4H-germanium / DFT (PBE) (remark: doubtful) / energy relative to the P43212 structure -128.8 meV/atom
silica (SiO$_2$) (I4$_1$/amd) / DFT (PBEsol) / energy relative to the P43212 structure 120.6 meV/atom